Formula	Symmetry	Functional	Result
NiSiSe	Pca21	r²SCAN	r2SCAN gap without the coupling 0.22 eV
CaYCu4Si4	P4/mmm	r²SCAN	electrons per atom (filled shells, Y 4d) 2.3; band centre from the Fermi level (filled shells, Y 4d) -2.90 eV; electrons per atom (filled shells, Cu 3d) 9.7; band centre from the Fermi level (filled shells, Cu 3d) -3.74 eV; electrons per atom (filled shells, Si 3p) 3.4; band centre from the Fermi level (filled shells, Si 3p) -3.40 eV
ZnIn2SnCl6	P1	r²SCAN	r2SCAN gap without the coupling 2.67 eV
Sr2AuP2	C2/m	r2SCAN+rVV10	nearest neighbours (P–P) 2.25 Å; nearest neighbours (Au–P) 2.46 Å; nearest neighbours (Sr–P) 3.05 Å
GaSb4F13	I-4	r2SCAN shifted to the HSE06 gap	onset of direct absorption at 1 per μm 5.91 eV; calculated onset above band gap 0.12 eV; onset of direct absorption at 10 per μm 5.97 eV; direct absorption at 589 nm 0.00 per μm; efficiency of an ideal solar cell 0.5 μm thick by direct absorption 0.0 %
Ta5W	C2/m	r²SCAN	interband ε2 (0.5 eV) 69; interband ε2 (0.75 eV) 42; interband ε2 (1 eV) 18; interband ε2 (1.25 eV) 11; interband ε2 (1.5 eV) 9.3; interband ε2 (2 eV) 11
TaRuRhAl	F-43m	r²SCAN	log moment slope with log volume 5.77; hydrostatic bulk modulus 236 GPa
BaPt2Ga5	Immm	r²SCAN	reflectance (450 nm) 52 %; reflectance (550 nm) 64 %; reflectance (633 nm) 67 %; reflectance (650 nm) 66 %
Cs4AsH	C2/c	r2SCAN+rVV10	volume 40 Å³ per atom
BaInP	P3m1	r2SCAN+rVV10 shifted to the HSE06 gap	calculated onset above band gap 0.10 eV; onset of direct absorption at 10 per μm 1.52 eV; direct absorption at 589 nm 37 per μm; efficiency of an ideal solar cell 0.5 μm thick by direct absorption 22.5 %
CsPbI2Br	I4/mcm	r2SCAN + spin-orbit coupling	valence spin splitting 0.00 meV; valence spin splitting coefficient α 0.00 eV Å; conduction split off energy 1.57 eV; conduction spin splitting 0.00 meV; conduction spin splitting coefficient α 0.00 eV Å
La8Sb3As3	C2	r2SCAN+rVV10	net magnetic moment 0.1 μB per atom
SrZn3Al	I4mm	r²SCAN	width of hyperbolic range 0.00 eV; mean interband ε2 from 800 to 2500 nm 30
C26H30Cl2F2N4O2Pd	P-1	r2SCAN+rVV10	elastic constant (C24) -6.7 GPa; elastic constant (C25) -1.6 GPa; elastic constant (C26) 4.7 GPa; elastic constant (C34) 0.4 GPa; elastic constant (C35) -1.2 GPa; elastic constant (C36) 0.5 GPa
Li7FeN4	P21/m	r²SCAN	states at the Fermi level per eV per atom of its element (Fe 3d) 0.64; states at the Fermi level per eV per atom of its element (N 2p) 0.31
K3CaPu2O6	C2/m	r²SCAN	nearest neighbours (Pu–O) 2.31 Å; nearest neighbours (Ca–O) 2.40 Å; nearest neighbours (K–O) 2.75 Å
Rb2BrClF8	Immm	HSE06	calculated band gap 5.1 eV
Y2Pd2Al	C2/c	r²SCAN	shear modulus 32.0 GPa; Young's modulus 86.7 GPa; Poisson ratio 0.35; density 6.65 g/cm³; hydrostatic bulk modulus 97.5 GPa; universal anisotropy index 0.43
FrFeTe2	Immm	r2SCAN+rVV10	electron density of states mass 1.9 m_e; effective density of conduction states at 300 K 6.7e+19 per cm³; distance to the next conduction band of its spin 0.07 eV; hole mass 0.81 m_e; hole density of states mass 1.6 m_e; effective density of valence states at 300 K 4.9e+19 per cm³
MgCd2F6	P42/mnm	r2SCAN shifted to the HSE06 gap	refractive index at long wavelengths 1.48; electronic permittivity 2.20; refractive index at 589 nm 1.49; birefringence at long wavelengths 0.024; birefringence at 589 nm 0.025; Abbe number 75
Na4BaPd3F12	Im-3	r²SCAN	formation energy -2.5 eV per atom
Mg30CoTiO32	P4/mmm	r2SCAN+U	distance to the next valence band of its spin 0.08 eV; distance to the valence top of the other spin 0.56 eV
CH6CaN2O10Re2	P-1	r2SCAN+rVV10	shear modulus 9.6 GPa; Young's modulus 25.2 GPa; Poisson ratio 0.31; density 3.98 g/cm³; hydrostatic bulk modulus 13.8 GPa; universal anisotropy index 8.2
Ba2Ag3ZnBi4	P-4m2	r2SCAN+rVV10	states at the Fermi level 0.15 per eV per atom